Sb4Te3 (space group R-3m, no. 166) by r²SCAN+rVV10 => electrons per atom (filled shells, Sb 5s) 1.9, band centre from the Fermi level (filled shells, Sb 5s) -9.44 eV, electrons per atom (filled shells, Sb 5p) 3.0, band centre from the Fermi level (filled shells, Sb 5p) -3.83 eV, electrons per atom (filled shells, Te 5s) 1.9, band centre from the Fermi level (filled shells, Te 5s) -11.74 eV
SrBiO3 (space group C2/c, no. 15) by DFT-r2SCAN => electrons per atom (filled shells, Bi 6s) 1.4, band centre from the valence band top (filled shells, Bi 6s) -8.87 eV, electrons per atom (filled shells, Bi 6p) 1.2, band centre from the valence band top (filled shells, Bi 6p) -4.45 eV, electrons per atom (filled shells, O 2p) 5.1, band centre from the valence band top (filled shells, O 2p) -2.64 eV
TiTaTe4 (space group P2/m) by r²SCAN+rVV10 => electrons per atom (filled shells, Ti 3d) 2.9, band centre from the Fermi level (filled shells, Ti 3d) -2.33 eV, electrons per atom (filled shells, Ta 5d) 4.0, band centre from the Fermi level (filled shells, Ta 5d) -2.95 eV, electrons per atom (filled shells, Te 5s) 1.8, band centre from the Fermi level (filled shells, Te 5s) -11.49 eV
BiScIn2S6 (space group P21/m, no. 11) by r²SCAN+rVV10 => electrons per atom (filled shells, In 5p) 1.6, electrons per atom (filled shells, S 3p) 4.7, band centre from the valence band top (filled shells, S 3p) -1.94 eV
Ce2SeCl2 (space group R-3m, no. 166) by r²SCAN+rVV10 => electrons per atom (filled shells, Cl 3p) 5.4, band centre from the Fermi level (filled shells, Cl 3p) -5.76 eV
YbZrAs2 (space group R-3m) by DFT-r2SCAN => electrons per atom (filled shells, As 4p) 3.8, band centre from the Fermi level (filled shells, As 4p) -2.91 eV
LaAgAsO (space group P4/nmm, no. 129) by DFT-r2SCAN => electrons per atom (filled shells, La 5d) 1.4, band centre from the Fermi level (filled shells, La 5d) -3.60 eV, electrons per atom (filled shells, La 4f) 0.2, band centre from the Fermi level (filled shells, La 4f) -2.65 eV, electrons per atom (filled shells, Ag 4d) 9.8, band centre from the Fermi level (filled shells, Ag 4d) -4.56 eV
Rb3TeF8 (space group I-42m, no. 121) by DFT-r2SCAN => electrons per atom (filled shells, Rb 4p) 6.0, band centre from the valence band top (filled shells, Rb 4p) -9.48 eV, electrons per atom (filled shells, Te 5s) 1.4, band centre from the valence band top (filled shells, Te 5s) -9.50 eV, electrons per atom (filled shells, Te 5p) 1.3, band centre from the valence band top (filled shells, Te 5p) -6.63 eV